Simulation summary

W₅VN₆ in P6̄m2, neutral vacancy on the nitrogen sublattice (v_N) (site 1 of 3), 48 atoms/cell; DFT (r2SCAN); average outward relaxation of the first-neighbor shell around the defect: -0.048 Å; maximum host-atom displacement Δr_max: 0.100 Å
orthorhombic perovskite potassium metaniobate, substitutional tin impurity at the niobium site (Sn_Nb), substitution level 1/8; DFT (r2SCAN); cell parameter a: 3.996 Å; lattice parameter b: 5.700 Å; unit cell dimension c: 5.711 Å; doped-site bond distance d_avg, averaged over the 6 nearest neighbours: 2.071 Å; relative change in mean atomic volume: -0.035 %
Ca₂Sb₂O₂Se₃ in C2/m; DFT (PBEsol); median optical transition energy E_med: 2.328 eV
RhTeBr in R3m; r2SCAN+rVV10; cell parameter a: 3.728 Å; unit cell dimension c: 18.86 Å; crystal density: 6.810 g/cc; average nearest-neighbor distance: 2.600 Å; mean Rh–neighbor distance (6 nearest neighbors): 2.616 Å
Ag₇Au₃(001) surface in C2/m, t_film = 14.3 Å; EAM (force field); surface energy: 1.25 J m-2
Y8CTe3S3 in R-3m, Se substituting for S, 1 in 6; DFT (r2SCAN); electronic density of states near the Fermi level (within about 0.4 eV): 0.427 states/eV per atom
NiZrHf₂(110) surface in P4/mmm, t_film = 8.9 Å; mBEEF (remark: doubtful: it includes the strain energy of another functional's geometry); surface energy: 1.64 J m-2
β-Y2Si2O7 in C2/m, Sc substituting for Y, 1 in 6; rSCAN; theoretical largest energy gap near the Fermi level: 5.415 eV; theoretical energy separation between the highest filled and lowest empty states: 5.415 eV
wurtzite-stannite Cu₂MgSiSe₄, substitutional lead impurity at the silicon site (Pb_Si), substitution level 1/4; hybrid DFT (HSE06); theoretical largest energy gap near the Fermi level: 1.190 eV; theoretical energy separation between the highest filled and lowest empty states: 1.190 eV
Cd₆Mg₂S₃Se₅ in Cm; HISS; theoretical largest energy gap near the Fermi level: 2.371 eV; theoretical energy separation between the highest filled and lowest empty states: 2.371 eV
cubic mercury difluoride(110) surface, t_film = 9.8 Å; hybrid DFT (HSE06); ionization energy: 8.40 eV
iron(II) diphosphate, (010)-cut slab, ~12 Å thick, outermost Fe replaced by Co; DFT (r2SCAN); ionization energy: 4.47 eV
AgC₄NH₃I in P1̄, neutral vacancy on the iodine sublattice (V_I), 60-atom simulation cell, with respect to the elemental phases; r2SCAN+D3(BJ); energy of formation: 3.13 eV
Hf₂Ge in I4/mcm, substitutional bismuth impurity at the germanium site (Bi_Ge), substitution level 1/8; DFT (r2SCAN); cell parameter a: 6.648 Å; unit cell dimension c: 5.350 Å; doped-site bond distance d_avg, averaged over the 10 nearest neighbours: 2.902 Å; relative change in mean atomic volume: 2.643 %
GaCu₂AuTe₄ in Amm2; MACE-MPA-0 (machine-learned potential); V/N: 28.5 Å3/atom
magnesium orthovanadate in R3̄m; PET-OMAD-S+D3(BJ) (machine-learned potential); GH: 73.18 GPa; Hill-averaged Young's modulus: 183.9 GPa; C11: 215.7 GPa; C12: 70.91 GPa; C13: 80.79 GPa; C33: 238.7 GPa